First-principles data

1. NiGa2Al6 [Immm]: r²SCAN average atomic basin volume of nickel from Bader analysis 31.7 Å3, average atomic basin volume of gallium from Bader analysis 30.6 Å3, average atomic basin volume of aluminum from Bader analysis 10.2 Å3